Computed values

gaseous Zn(NMe2)⁺, triplet, cation of: (dimethylamido)zinc by r2SCAN-D4//ωB97X-D3(BJ) (remark: the singlet is spin-contaminated, so the true gap is probably about twice this) -> triplet-to-singlet electronic energy change 0.13 eV
hydroxylated wurtzite ZnO(0001), with 5.6 bridging OH per nm², reaction O-H* + ZnEt2 → O-ZnEt* + C2H6 (first ligand exchange), 1.08 nm² cell by r2SCAN+rVV10 (remark: this method missed its lab check on barriers; a barrierless path may exist; a higher saddle may lie on the way; the polar slab has an unscreened field) -> activation energy from an intermediate 1.17 eV, energy of the transition state above the separated reactants -0.90 eV, reverse barrier from the adsorbed products 1.01 eV